NiCo2Fe (space group C2/m, #12) | PET-OMat-S (machine-learned potential) | heat of formation: 0.0 eV atom⁻¹